compound & space group & theory & compression modulus [GPa] \\
\hline
orthorhombic Al$_6$Ni$_5$ & Immm & r2SCAN & 158 \\
hexagonal MoCuSBr & P6$_3$/m & r2SCAN & 25 \\
Ta2NbCo3Si3 & Imm2 & r2SCAN & 215 \\
tetragonal Sr$_2$Ca$_2$Be$_3$SO$_4$F$_{12}$ & P-4m2 & r2SCAN+rVV10 & 79 \\